Q: What does hybrid DFT (HSE06) give for Mo₂PtNi [Pmm2, No. 25]?
A: The polycrystalline shear wave velocity is 3.051 km s⁻¹ and the elastic-constant Debye temperature T_D is 422.2 K.

Q: What does PET-OMat-S (machine-learned potential) give for B₂Al₂NAs₂P [P1, No. 1]?
A: The polycrystalline shear wave velocity is 4.465 km s⁻¹ and the elastic-constant Debye temperature T_D is 604.6 K.

Q: What does MACE-MPA-0 (machine-learned potential) give for Ce₂FeCo₃P₄ [C222, No. 21]?
A: The polycrystalline shear wave velocity is 2.979 km s⁻¹ and the elastic-constant Debye temperature T_D is 406.4 K.

Q: What does DFT (LDA) give for Cu₂AlGaSe₂Te₂ [C2, No. 5]?
A: The polycrystalline shear wave velocity is 2.311 km s⁻¹ and the elastic-constant Debye temperature T_D is 268.0 K.

Task: estimate the DFT-PBEsol result for MgZnSe2 [Pmn21].
Answer: polycrystalline shear wave velocity 1.964 km s⁻¹ and elastic-constant Debye temperature T_D 223.0 K

Q: What does SevenNet-0 (machine-learned potential) give for La₃ScS₄ [Pm3̄m, No. 221]?
A: The polycrystalline shear wave velocity is 2.417 km s⁻¹ and the elastic-constant Debye temperature T_D is 281.1 K.

Task: estimate the DFT-PBEsol result for Sr₂NiO₂F₂ [I4/mmm, No. 139].
Answer: polycrystalline shear wave velocity 3.020 km s⁻¹ and elastic-constant Debye temperature T_D 418.7 K

Task: estimate the HISS result for ZnCdGa₄O₈ [C2/m, No. 12].
Answer: polycrystalline shear wave velocity 3.677 km s⁻¹ and elastic-constant Debye temperature T_D 557.5 K

Q: What does DFT-PBEsol give for Mg₄ZnS₂Te₃ [Imm2, No. 44]?
A: The polycrystalline shear wave velocity is 2.067 km s⁻¹ and the elastic-constant Debye temperature T_D is 228.9 K.

Q: What does DFT (r2SCAN) give for Al₃PAsSb [Cm, No. 8]?
A: The polycrystalline shear wave velocity is 3.448 km s⁻¹ and the elastic-constant Debye temperature T_D is 395.3 K.

Q: What does hybrid DFT (HSE06) give for MoCuAl₂ [P4/mmm, No. 123]?
A: The polycrystalline shear wave velocity is 3.941 km s⁻¹ and the elastic-constant Debye temperature T_D is 539.8 K.

Q: What does DFT-PBEsol give for Ga₆AlP₅As₂ [R3m, No. 160]?
A: The polycrystalline shear wave velocity is 3.389 km s⁻¹ and the elastic-constant Debye temperature T_D is 406.9 K.